Computed values

## S at the Σ5 (001) twist grain boundary in bcc Mo, 1.01 solute atoms per nm²
RPBE results
remark: the same calculation in r2SCAN missed its lab check
ΔE_seg of the lowest-energy segregation site vs. the most stable bulk Mo site (negative = favourable): -2.39 eV